Q: What does r²SCAN+rVV10 give for vacancy-compensated Sc-doped Pca2₁ Hf0.5Zr0.5O2, Sc on 12.5% of cation sites and vacancies on 3.12% of O sites (polar-phase (001) in-plane lattice, ε_∥ = -2%, this phase in its lowest-energy epitaxial orientation, single quasirandom Hf14Zr14Sc4O62 supercell)?
A: The mean Bader charge of Sc is 2.12 e, the mean Bader charge of Hf is 2.72 e, the mean Bader charge of Zr is 2.68 e and the mean Bader charge of O is -1.36 e.